Calculated properties

PtPb4 (Ccce)
functional: MACE-MPA-0 (machine-learned potential)
softest optical mode frequency at q = 0 (negative if unstable): 29.69 cm^-1

rock-salt SrS (Fm-3m), +1% uniaxial strain along [001]
functional: PET-MAD-S 1.6 (machine-learned potential)
softest optical mode frequency at q = 0 (negative if unstable): 174.2 cm^-1

BN (P-6m2), +1% biaxial strain in the (0001) plane
functional: GFN1-xTB (tight binding)
softest optical mode frequency at q = 0 (negative if unstable): 12.07 cm^-1

Al5As4Sb (I-4m2), +1% biaxial strain in the (001) plane, other dimensions held
functional: DFT (PBEsol)
softest optical mode frequency at q = 0 (negative if unstable): 58.25 cm^-1

Mg2GaVP4 (I-4), -1% biaxial strain in the (100) plane
functional: PET-OMAD-S (machine-learned potential)
softest optical mode frequency at q = 0 (negative if unstable): 81.86 cm^-1

CoNiIn2 (P4/mmm), -2.4% biaxial strain in the (001) plane, other dimensions held
functional: DFT (PBEsol)
softest optical mode frequency at q = 0 (negative if unstable): 126.1 cm^-1

rutile SnO2 (P4_2/mnm), -0.8% biaxial strain in the (001) plane
functional: DFT (PBEsol)
softest optical mode frequency at q = 0 (negative if unstable): 94.73 cm^-1

TiSnSe4, sheet, +0.75% biaxial strain in its plane
functional: PET-OMat-S (machine-learned potential)
softest optical mode frequency at q = 0 (negative if unstable): -85.10 cm^-1